Calculated properties

1. willemite-II trisilicon tetranitride: DFT-PBE (remark: doubtful: it includes the strain energy of another functional's geometry) structural energy difference relative to the P63/m form 99.22 meV per atom